Compound	Symmetry	Case	observed	Functional	Formation energy per atom [eV atom⁻¹]
SmNiSi3	Cmmm	-	-	r2SCAN	-0.70
ZnAlPS	Pmn21	-	-	r2SCAN+rVV10	-0.86
Sc2FeC2	C2/m	-	-	r2SCAN	-0.45
Ba2YbTaO6	Fm-3m	-	-	r2SCAN+rVV10	-3.46
LuSc7Al24N32	Cmm2	-	-	r2SCANh	-1.57
Ba16Mn7CrO32	C2/m	-	-	r2SCAN+U	-2.63
Fe2Al3	Cm	spin polarization neglected	-	r2SCAN	-0.15
MgRhBi2	P-3m1	-	-	r2SCAN	-0.28
ZrNiZn4	R3m	-	-	r2SCAN	-0.18
ternary skutterudite Ge3Ir2S3	R-3	-	-	r2SCAN+rVV10	-0.59
Cu2ZnGeTeS3	P1	-	-	r2SCAN	-0.45
MgAl2O4 spinel	Fd-3m	-	formation enthalpy -553.1 kcal/mol (spinel, 298.15 K, equilibrium)	r2SCAN+rVV10	-3.30
Np3Ni8Zn	R3m	-	-	r2SCAN	-0.29
Ba4GaGe3	Pmm2	-	-	r2SCAN	-0.67
CeCuGe2	Cmcm	-	-	r2SCAN	-0.62
ScBC	Cmcm	-	-	r2SCAN+rVV10	-0.65